Simulation summary

formula, symmetry, case, functional, remark, result, lab value
ScV(BO3)2, R-3, temperature: 300, Boltzmann equation in r²SCAN, without scattering by spins, Tr(κ_L)/3 at room temperature from DFT (r2SCAN) and the Boltzmann transport equation 19.66 W/m-K; lowest principal lattice thermal conductivity at room temperature from the phonon Boltzmann equation with r2SCAN force constants 18.11 W/m-K; r2SCAN Boltzmann-transport lattice thermal conductivity anisotropy (highest/lowest direction) at room temperature 1.13, -
K3Na2LiAsP17, P1, temperature: 300, Boltzmann equation in r²SCAN, -, "Tr(κ_L)/3 at room temperature from DFT (r2SCAN) and the Boltzmann transport equation 0.32 W/m-K; lowest principal lattice thermal conductivity at room temperature from the phonon Boltzmann equation with r2SCAN force constants 0.30 W/m-K; r2SCAN Boltzmann-transport lattice thermal conductivity anisotropy (highest/lowest direction) at room temperature 1.13; mean relative phonon linewidth at room temperature (BTE, r2SCAN) 6.65 %; Wigner coherence term as a fraction of the total lattice thermal conductivity at room temperature (r2SCAN, Boltzmann transport) 48.12 %", -
YBO3, R-3c, temperature: 300, Boltzmann equation in r²SCAN, -, "Tr(κ_L)/3 at room temperature from DFT (r2SCAN) and the Boltzmann transport equation 6.51 W/m-K; lowest principal lattice thermal conductivity at room temperature from the phonon Boltzmann equation with r2SCAN force constants 6.48 W/m-K; r2SCAN Boltzmann-transport lattice thermal conductivity anisotropy (highest/lowest direction) at room temperature 1.01; mean relative phonon linewidth at room temperature (BTE, r2SCAN) 2.02 %; Wigner coherence term as a fraction of the total lattice thermal conductivity at room temperature (r2SCAN, Boltzmann transport) 5.15 %", -
Pb4Sn2Sb2O13, C2221, temperature: 300, Boltzmann equation in r²SCAN, -, Tr(κ_L)/3 at room temperature from DFT (r2SCAN) and the Boltzmann transport equation 1.31 W/m-K; lowest principal lattice thermal conductivity at room temperature from the phonon Boltzmann equation with r2SCAN force constants 1.24 W/m-K; r2SCAN Boltzmann-transport lattice thermal conductivity anisotropy (highest/lowest direction) at room temperature 1.15; mean fractional phonon linewidth ⟨Γ/ω⟩ at room temperature from r²SCAN 4.2 %; r2SCAN coherence fraction κ_C/(κ_P + κ_C) at room temperature 48 %, -
InC3Te, P-6m2, temperature: 300, Boltzmann equation in r²SCAN+rVV10, without scattering by electrons, Tr(κ_L)/3 at room temperature from DFT (r2SCAN) and the Boltzmann transport equation 134.68 W/m-K, -
CuAu2NbTe4, P-42m, temperature: 300, Boltzmann equation in r²SCAN, -, "Tr(κ_L)/3 at room temperature from DFT (r2SCAN) and the Boltzmann transport equation 2.66 W/m-K; lowest principal lattice thermal conductivity at room temperature from the phonon Boltzmann equation with r2SCAN force constants 2.59 W/m-K; r2SCAN Boltzmann-transport lattice thermal conductivity anisotropy (highest/lowest direction) at room temperature 1.04; mean relative phonon linewidth at room temperature (BTE, r2SCAN) 2.56 %; Wigner coherence term as a fraction of the total lattice thermal conductivity at room temperature (r2SCAN, Boltzmann transport) 1.19 %", -
Li3Zr4Ni4In3Pb, R3m, temperature: 300, Boltzmann equation in r²SCAN, -, "Tr(κ_L)/3 at room temperature from DFT (r2SCAN) and the Boltzmann transport equation 5.91 W/m-K; lowest principal lattice thermal conductivity at room temperature from the phonon Boltzmann equation with r2SCAN force constants 5.86 W/m-K; r2SCAN Boltzmann-transport lattice thermal conductivity anisotropy (highest/lowest direction) at room temperature 1.03; mean relative phonon linewidth at room temperature (BTE, r2SCAN) 0.58 %; Wigner coherence term as a fraction of the total lattice thermal conductivity at room temperature (r2SCAN, Boltzmann transport) 2.86 %", -
Hf2Zr2Ta2O13, C2/m, temperature: 300, Boltzmann equation in r²SCAN, -, "Tr(κ_L)/3 at room temperature from DFT (r2SCAN) and the Boltzmann transport equation 8.26 W/m-K; mean fractional phonon linewidth ⟨Γ/ω⟩ at room temperature from r²SCAN 2.0 %; Wigner coherence term as a fraction of the total lattice thermal conductivity at room temperature (r2SCAN, Boltzmann transport) 7.05 %", -
CuInSiTe4, I-4, temperature: 300, Boltzmann equation in r²SCAN, -, "Tr(κ_L)/3 at room temperature from DFT (r2SCAN) and the Boltzmann transport equation 3.93 W/m-K; lowest principal lattice thermal conductivity at room temperature from the phonon Boltzmann equation with r2SCAN force constants 3.08 W/m-K; r2SCAN Boltzmann-transport lattice thermal conductivity anisotropy (highest/lowest direction) at room temperature 1.42; mean relative phonon linewidth at room temperature (BTE, r2SCAN) 1.28 %; Wigner coherence term as a fraction of the total lattice thermal conductivity at room temperature (r2SCAN, Boltzmann transport) 1.21 %", -
CsSrAsSe4, P212121, temperature: 300, Boltzmann equation in r²SCAN+rVV10, -, Tr(κ_L)/3 at room temperature from DFT (r2SCAN) and the Boltzmann transport equation 0.37 W/m-K; lowest principal lattice thermal conductivity at room temperature from the phonon Boltzmann equation with r2SCAN force constants 0.25 W/m-K; r2SCAN Boltzmann-transport lattice thermal conductivity anisotropy (highest/lowest direction) at room temperature 2.08; r2SCAN+vdW average phonon linewidth-to-frequency ratio at room temperature 4.6 %; relative coherence contribution to the lattice thermal conductivity at room temperature (dispersion-corrected r2SCAN) 36 %, -
Cs4KGeAs3, Pnma, temperature: 300, Boltzmann equation in r²SCAN, -, Tr(κ_L)/3 at room temperature from DFT (r2SCAN) and the Boltzmann transport equation 0.25 W/m-K; lowest principal lattice thermal conductivity at room temperature from the phonon Boltzmann equation with r2SCAN force constants 0.20 W/m-K; r2SCAN Boltzmann-transport lattice thermal conductivity anisotropy (highest/lowest direction) at room temperature 1.40; mean fractional phonon linewidth ⟨Γ/ω⟩ at room temperature from r²SCAN 6.7 %; r2SCAN coherence fraction κ_C/(κ_P + κ_C) at room temperature 52 %, -
zinc-blende GaSb, F-43m, temperature: 300, Boltzmann equation in r²SCAN, -, "Tr(κ_L)/3 at room temperature from DFT (r2SCAN) and the Boltzmann transport equation 37.89 W/m-K; lowest principal lattice thermal conductivity at room temperature from the phonon Boltzmann equation with r2SCAN force constants 37.89 W/m-K; r2SCAN Boltzmann-transport lattice thermal conductivity anisotropy (highest/lowest direction) at room temperature 1.00; mean relative phonon linewidth at room temperature (BTE, r2SCAN) 0.49 %; Wigner coherence term as a fraction of the total lattice thermal conductivity at room temperature (r2SCAN, Boltzmann transport) 0.44 %", "thermal conductivity 0.35 W/(cm K), or 35 W/(m K) (cubic, 298 K)"